{"formula": "bare Cu(111)", "case": "surface Cu atom (bonded to 9 Cu, and to Si of the adsorbate; level with the adsorbate-free surface's top heavy atom; Cu-Cu 2.49 to 2.58 Å, Cu-adsorbate Si 2.83 Å) beside reacted SiHCl3 (split into Cl2HSi (on Cu) and Cl (on Cu)), coverage 1.14 per nm²", "xc": "PBEsol ΔSCF on r2SCAN+rVV10 geometries", "remark": "its lab check passed, but had no case like this; other products may be lower", "core-level Cu 2p3/2 binding energy (from the Fermi level, calibrated to one measured line) [eV]": 932.60, "core-level Cu 2p3/2 binding-energy shift (relative to the substrate's own line) [eV]": -0.21}